## two-atom system of uncharged Y and Pt in free space, spin treatment: unrestricted, state: lowest found
scalar-relativistic PBE0 results
remark: unlike r2SCAN's
excess of α over β electrons at an interatomic distance of 0.8 Å: 1

## two-atom system of uncharged N and Na in free space, spin treatment: unrestricted, state: lowest found
scalar-relativistic r2SCAN results
excess of α over β electrons at an interatomic distance of 0.07 Å: 0.00
excess of α over β electrons at an interatomic distance of 0.1 Å: 0.00
excess of α over β electrons at an interatomic distance of 0.125 Å: 0.00
excess of α over β electrons at an interatomic distance of 0.15 Å: 0.00
excess of α over β electrons at an interatomic distance of 0.2 Å: 0.00
excess of α over β electrons at an interatomic distance of 0.25 Å: 2